Simulation summary

tetragonal HfScN$_{2}$ (P4/mmm), element: Hf; r2SCAN, harmonic; root-mean-square displacement of Hf along one axis at 298 K by r2SCAN: 0.049 Å